| Crystal | System | Theory | C 1s binding energy shift relative to C bonded to 4 H in gas-phase CH4 [eV] |
|---|---|---|---|
| gaseous butanol (BuOH) | C atom (bonded to 2 H and 2 C; C-C 1.52 Å), isolated, in vacuum | CCSD(T) with a fixed core hole on r²SCAN+rVV10 geometries | -0.49 |